Q: What does HSE give for Fr3FeH6 in Fm-3m?
A: The calculated direct gap Eg^dir is 2.86 eV and the calculated electronic band gap Eg with SOC included is 2.81 eV.

Task: estimate the r²SCAN result for the barium gold germanide BaAu3Ge in P4/nmm.
Answer: lowest bulk plasmon energy 10.56 eV and width of the photon-energy range with hyperbolic dispersion 0.00 eV